Crystal	Case	Theory	Remark	Result
an extra F atom in amorphous Al60Ti40	in one cell, at the most stable site, with nearby atoms Ti 2.05, Ti 2.05, Ti 2.08, Ti 2.12 Å away, without zero-point energy	r²SCAN	not checked against measurements; a learned potential made the glass	dissolution energy per atom from gaseous F$_{2}$ at the most stable site -3.75 eV
an extra C atom in amorphous Ta50N32O18	mean over cells, without zero-point energy	PBEsol on rescaled r2SCAN geometries	not checked against measurements; a most stable site has a host atom moved to another place, and a lower one may have been missed; a cell of the glass isn't fully settled; a learned potential made the glass	E$_{s}$ at the most stable site per atom (diamond reference) -0.97 eV
added fluorine atom in amorphous Mo$_{2}$C	single cell, lowest-energy site, Mo neighbors at 2.12, 2.13, 2.17 and 2.30 Å, no ZPE	r²SCAN	not checked against measurements; a site's energy may be too low, if the glass itself settled; a most stable site has a host atom moved to another place, and a lower one may have been missed; a learned potential made the glass	dissolution energy per atom from gaseous F$_{2}$ at the most stable site -1.67 eV
added bromine atom in amorphous Ta$_{2}$N	in one cell, at the most stable site, with nearby atoms Ta 2.61, Ta 2.63, Ta 2.71, Ta 2.75, Ta 2.76, N 2.89 Å away, without zero-point energy	RPBE on rescaled r2SCAN geometries	not checked against measurements; a cell of the glass isn't fully settled; a most stable site has a host atom moved to another place, and a lower one may have been missed; a learned potential made the glass	dissolution energy per atom from gaseous Br$_{2}$ at the most stable site 0.60 eV
added argon atom in amorphous Ti$_{35}$Al$_{15}$N$_{50}$	average over simulation cells, zero-point energy not included	RPBE on rescaled r2SCAN geometries	not checked against measurements; a site's energy may be too low, if the glass itself settled; a cell of the glass isn't fully settled; a most stable site has a host atom moved to another place, and a lower one may have been missed; the glass itself settled at a site, which makes this unsure; a learned potential made the glass	insertion energy at the most favourable site per atom, with respect to Ar gas 2.89 eV
added chlorine atom in amorphous TiN	average over simulation cells, zero-point energy not included	PBEsol on rescaled r2SCAN geometries	not checked against measurements; the glass itself settled at a site, which makes this unsure; a most stable site has a host atom moved to another place, and a lower one may have been missed; a site's energy may be too low, if the glass itself settled; a learned potential made the glass	dissolution energy per atom from gaseous Cl$_{2}$ at the most stable site -1.91 eV
added sulfur atom in amorphous Ti$_{37}$Al$_{27}$C$_{36}$	in one cell, at the most stable site, with nearby atoms Al 2.32, Ti 2.34, Ti 2.40, Ti 2.52, Ti 2.59 Å away, without zero-point energy	PBEsol on rescaled r2SCAN geometries	not checked against measurements; a site's energy may be too low, if the glass itself settled; a cell of the glass isn't fully settled; a most stable site has a host atom moved to another place, and a lower one may have been missed; a learned potential made the glass	lowest site solution energy per atom referenced to gaseous S$_{2}$ in its triplet state -3.08 eV
added oxygen atom in amorphous Ti$_{47}$N$_{33}$O$_{20}$	average over simulation cells, zero-point energy not included	r²SCAN	not checked against measurements; the glass itself settled at a site, which makes this unsure; a cell of the glass isn't fully settled; a most stable site has a host atom moved to another place, and a lower one may have been missed; a learned potential made the glass	lowest site solution energy per atom referenced to gaseous O$_{2}$ in its triplet state -4.95 eV
added carbon atom in amorphous W$_{4}$N	average over simulation cells, zero-point energy not included	RPBE on rescaled r2SCAN geometries	not checked against measurements; the glass itself settled at a site, which makes this unsure; a cell of the glass isn't fully settled; a most stable site has a host atom moved to another place, and a lower one may have been missed; a learned potential made the glass	E$_{s}$ at the most stable site per atom (diamond reference) -0.77 eV
added sulfur atom in amorphous Ta$_{36}$Si$_{14}$N$_{50}$	in one cell, at the most stable site, with nearby atoms Ta 2.42, Ta 2.44, Ta 2.47, Ta 2.51, N 2.72, N 2.75, Si 2.76 Å away, without zero-point energy	RPBE on rescaled r2SCAN geometries	not checked against measurements; a cell of the glass isn't fully settled; a most stable site has a host atom moved to another place, and a lower one may have been missed; a learned potential made the glass	lowest site solution energy per atom referenced to gaseous S$_{2}$ in its triplet state -0.84 eV
added helium atom in amorphous Ti$_{35}$Al$_{15}$N$_{50}$	average over simulation cells, zero-point energy not included	PBEsol on rescaled r2SCAN geometries	not checked against measurements; the glass itself settled at a site, which makes this unsure; a most stable site has a host atom moved to another place, and a lower one may have been missed; a learned potential made the glass	insertion energy at the most favourable site per atom, with respect to He gas 0.62 eV
added argon atom in amorphous MoN	in one cell, at the most stable site, with nearby atoms N 2.65, N 2.68, N 2.74, Mo 2.77, Mo 2.84, Mo 2.85, N 2.94, Mo 2.97, N 3.00, Mo 3.23, Mo 3.25, Mo 3.32, Mo 3.33, Mo 3.43, Mo 3.46 Å away, without zero-point energy	PBEsol on rescaled r2SCAN geometries	not checked against measurements; the glass itself settled at a site, which makes this unsure; a site's energy may be too low, if the glass itself settled; a most stable site has a host atom moved to another place, and a lower one may have been missed; a learned potential made the glass	insertion energy at the most favourable site per atom, with respect to Ar gas 3.57 eV